{"compound": "InTe (indium(II) telluride)", "system": "two-dimensional structure, untwisted bilayer, Te facing a hollow of the other layer", "method": "PBE+D3(BJ)", "remark": "doubtful", "ionization potential [eV]": 5.0}
{"compound": "MoTe2", "system": "sheet", "method": "r²SCAN+rVV10", "ionization potential [eV]": 5.0}
{"compound": "Ga2SeS", "system": "two-dimensional structure, bilayer, one layer rotated by 180°, Se directly above Ga", "method": "DFT (r2SCAN)", "remark": "doubtful", "ionization potential [eV]": 6.2}
{"compound": "SnSiCS", "system": "two-dimensional structure, bilayer, parallel stacking, Sn over S", "method": "PBE+D3(BJ)", "remark": "doubtful", "ionization potential [eV]": 3.6}